| Compound | Space group | Method | Remark | Result |
|---|---|---|---|---|
| Ir2ThSi2 | P4/nmm | r²SCAN | - | electronic density of states N(E_F) with SO coupling 0.53 per eV per atom |
| RuZrSc | Cmcm | r²SCAN | - | stiffness coefficient c11 227 GPa; stiffness coefficient c12 83.8 GPa; stiffness coefficient c13 52.3 GPa; stiffness coefficient c22 187 GPa; stiffness coefficient c23 77.3 GPa; stiffness coefficient c33 179 GPa |
| Zn6Ag6Y | Immm | r²SCAN | - | volume-normalized absorption cross section of a small nanosphere in water (400–700 nm) 22 μm²/μm³; volume-normalized absorption cross section of a small nanosphere in water (700–1350 nm) 2.6 μm²/μm³ |
| Pt5TiSi | P4/mmm | HSE06 | - | computed E_g 0.00 eV |
| Co2FeGa | Fm-3m | r²SCAN | - | unscreened Drude ħω_p 5.98 eV; energy of the lowest plasmon mode 1.14 eV; above-plasmon transparency window width 0.00 eV; solar absorptance of an opaque sample 40 %; T_vis of a 10 nm film 13 %; ⟨ε_2^inter⟩ (800–2500 nm) 4.6 |
| C16H20INO2 | P-1 | r2SCAN+rVV10 | - | electron occupation of the 2p subshell per carbon atom 2.8; C 2p-band center vs. VBM (occupied states) -5.51 eV; electron occupation of the 1s subshell per hydrogen atom 0.6; H 1s-band center vs. VBM (occupied states) -6.20 eV; electron occupation of the 2p subshell per oxygen atom 4.6; O 2p-band center vs. VBM (occupied states) -4.82 eV |
| Sn2Ag15Ba2 | R-3m | r²SCAN | - | average Bader volume of Ba 26.3 Å³; average Bader volume of Ag 20.3 Å³; average Bader volume of Sn 23.8 Å³ |
| Ni2Pd | I4/mmm | r²SCAN | metallic, and in good metals electrons carry most of the heat | electronic thermal conductivity at 300 K from the Wiedemann–Franz law (PBEsol) 260 W/mK; bulk/shear modulus ratio 2.48; compressional wave velocity 5.50 km s⁻¹; transverse sound velocity 2.82 km s⁻¹; average speed of sound 3.15 km s⁻¹; θ_Debye 409 K; minimum lattice thermal conductivity 1.2 W/mK |
| YGa4Al | Pmma | r²SCAN | - | unscreened Drude ħω_p 5.51 eV; minimum principal-axis bare plasma energy ħω_p,min 5.28 eV; energy of the lowest plasmon mode 14.27 eV; plasmonic quality factor −ε_1/ε_2 at 633 nm 0.66; solar absorptance of an opaque sample 23 %; T_vis of a 10 nm film 10 % |
| V2LiBr6 | P-31m | HSE06 | - | magnitude of the largest V magnetic moment within atomic spheres 2.52 Bohr magnetons |
| Ti2Pt3Cu4 | C2/m | r²SCAN | - | electron occupation of the 3d subshell per titanium atom 2.9; titanium 3d band centre (filled states only, Fermi level at zero) -2.84 eV; electron occupation of the 5d subshell per platinum atom 9.0; platinum 5d band centre (filled states only, Fermi level at zero) -4.01 eV; electron occupation of the 3d subshell per copper atom 9.7; copper 3d band centre (filled states only, Fermi level at zero) -3.17 eV |
| Rb2AsP2 | Fmmm | r2SCAN+rVV10 shifted to the HSE06 gap | - | n(0) 2.54; electronic contribution to the dielectric constant 6.46; index of refraction n for 589 nm light 3.47; long-wavelength birefringence 0.793; birefringence value (Δn) at λ = 589 nm 3.294; threshold energy for direct absorption of 1 per micrometer 1.49 eV |
| SnMn2Sr2O8 | C2/m | r2SCAN+U | - | bulk/shear modulus ratio 2.52; compressional wave velocity 6.19 km s⁻¹; transverse sound velocity 3.15 km s⁻¹; average speed of sound 3.53 km s⁻¹; θ_Debye 443 K; minimum lattice thermal conductivity 1.2 W/mK |
| La2CuSbS5 | Cmc21 | r²SCAN | - | volume 23.5 Å3/atom |
| CuLaP2 | Fmm2 | r²SCAN | - | Drude plasma frequency 3.20 eV; root-mean-square Fermi velocity 6.28 ×10⁵ m/s; product of electrical resistivity ρ and carrier mean free path λ 32.5 ×10⁻¹⁶ Ω m²; ħω_p,min 0.97 eV; largest principal plasma frequency 4.96 eV; resistivity × MFP along the best axis 14.6 ×10⁻¹⁶ Ω m² |
| Cu3ZrSe4 | P-43m | r²SCAN | - | V_zz(Cu) -0.06 ×10²¹ V/m²; η of the EFG at Cu 0.00; Cu quadrupolar coupling constant C_Q (absolute value) 0.310 MHz; frequency of the uppermost Cu NQR line 0.155 MHz; V_zz(Zr) 0.00 ×10²¹ V/m²; V_zz(Se) -16.4 ×10²¹ V/m² |